Calculated properties

1. monoclinic La4 O9 Y2 in C2/m, monoclinic, biaxial ε∥ = -1.5%, (100) plane: RPBE calculated band gap 3.87 eV
2. tetragonal C4 Mg1 Os2 Zr1 in P4mm, tetragonal: PW91 density of states within about 0.2 eV of the Fermi level 0.520 states/eV per atom
3. hexagonal Be1 N2 Re1 in P63/mmc, hexagonal: GGA-PBEsol formation energy -0.23 eV per atom
4. monoclinic ordered Ge2.5Si0.5N4 in Pm, monoclinic: GGA-PBE lattice constant a 8.034 Å, lattice constant b 3.078 Å, lattice constant c 8.049 Å, density 4.843 g/cm³, mean distance to the nearest neighbour 1.819 Å, β of the conventional cell 119.9 °
5. rhombohedral Ge1 Mg1 Sb2 in R3m, rhombohedral: LDA formation energy 0.05 eV per atom
6. Hf2W2CN3 in P-6m2: GGA-PBEsol volume 10.9 Å³ per atom
7. wurtzite zinc monoselenide: GGA-PBE (remark: doubtful) mean electronic relative permittivity 7.184 [measured: ZnSe (F-43m): electronic permittivity 5.75 (286 K)]
8. Ta in Im-3m: AM05 density of states within about 0.2 eV of the Fermi level 1.362 states/eV per atom, mean Fermi velocity 5.885 10⁵ m/s
9. tetragonal La1 O2 S1 V1 in P4/mmm, tetragonal, P = 4 GPa: GGA-PBEsol change in volume -3.200 %
10. cubic ordered PbHf0.5Zr0.5O3 in Fm-3m, cubic, lattice parameters set to Pb2HfTiO6 values: GGA-PBE calculated smallest direct gap 2.421 eV
11. tetragonal Al1 O6 Pb2 Ta1 in P4/mmm, tetragonal: revPBE calculated band gap 1.57 eV
12. monoclinic C2 N2 Nb3 W1 in Pm, monoclinic: GGA-PBEsol volume 10.7 Å³ per atom
13. tetragonal cesium lead iodide dibromide in P4/mmm, tetragonal: GGA-PBE calculated smallest direct gap 1.118 eV
14. Mn5Si3-type Y5Si3: GGA-PBEsol volume 23.9 Å³ per atom
15. rhombohedral As1 Br1 Cd2 in R-3m, rhombohedral: GGA-PBEsol calculated band gap 0.00 eV
16. trigonal La1 Lu1 O6 Y2 in P3m1, trigonal, ε_[0001] = +1.5%, uniaxial: SevenNet-0+D3(BJ) (machine-learned potential) energy relative to the unstrained cell 1.031 meV/atom, uniaxial stress, positive in tension 1.576 GPa